Computed values

crystal & system & functional & remark & excess specific resistance relative to the clean boundary [fΩ m²] & resistance-area product [fΩ m²] & electron reflection coefficient R (mean) [%] & Landauer conductance per unit cross-sectional area [×10¹⁵ S/m²] \\
\hline
sulfur at a Σ5 (001) twist boundary in body-centered cubic molybdenum & interstitial, 2.01 solute atoms per nm² & r2SCAN + Landauer transport & this method missed its lab check on pure metals' clean boundaries; may not be converged & 0.28 & 1.40 & 63.3 & 0.4535 \\
N-doped (11-21)[1-100] symmetric tilt grain boundary in hcp Ru & interstitial, 4.77 solute atoms per nm² & PBEsol + Landauer transport & the same calculation in r2SCAN missed its lab check on pure metals' clean boundaries; the solute changed the boundary's structure; may not be converged & 0.162 & 0.559 & 46.7 & 0.8343 \\
interstitial C at the asymmetric 52.2° grain boundary (3 -4 0)/(2 -11 10) (Σ75) in fcc Cu & site ranked 24 of 70 from the most stable by a learned potential, 1.04 solute atoms per nm² & PBEsol + Landauer transport & the same calculation in r2SCAN missed its lab check on pure metals' clean boundaries & 0.104 & 0.300 & 25.9 & 0.8657 \\
Mo substituting for Ru at the Σ5 (310)[001] symmetric tilt grain boundary in CsCl-type RuAl & 1.18 solute atoms per nm² & PBEsol + Landauer transport & the same calculation in r2SCAN missed its lab check on pure metals' clean boundaries; may not be converged & 0 & 2.25 & 74.7 & 0.3321 \\
H segregated to the Σ11 (113)[1-10] symmetric tilt GB in face-centred cubic Rh & interstitial, 8.35 solute atoms per nm² & r2SCAN + Landauer transport & this method missed its lab check on pure metals' clean boundaries & 0.039 & 0.233 & 35.5 & 1.523 \\
interstitial O at the Σ7 (321)[-111] symmetric tilt grain boundary in CsCl-type NiAl & 1.09 solute atoms per nm² & PBEsol + Landauer transport & the same calculation in r2SCAN missed its lab check on pure metals' clean boundaries; the solute changed the boundary's structure; may not be converged & -0.085 & 0.624 & 39.6 & 0.6338 \\
Cl at the Σ7 (321)[-111] symmetric tilt grain boundary in fcc Ir & substituting for Ir, 1.21 solute atoms per nm² & PBEsol + Landauer transport & the same calculation in r2SCAN missed its lab check on pure metals' clean boundaries; may not be converged & 0.006 & 0.729 & 59.6 & 0.8164 \\
Al substituting for Co at the Σ3 (112)[1-10] symmetric tilt grain boundary in fluorite CoSi2 & 2.89 solute atoms per nm² & PBEsol + Landauer transport & the same calculation in r2SCAN missed its lab check on pure metals' clean boundaries; the solute changed the boundary's structure; may not be converged & -0.15 & 1.45 & 54.3 & 0.3735 \\